Crystal & Space group & Method & Magnetic moment per atom [μB/atom] \\
\hline
MoTiN2 & P3m1 & DFT-PBE & 0.05 \\